HfVN2 (Pmmn) | AM05 (remark: not the ground state; doubtful: it includes the strain energy of another functional's geometry) | formation energy: -1.40 eV per atom
LiZrNiIn (P-43m) | MACE-MPA-0 (machine-learned potential) | formation energy: -0.25 eV per atom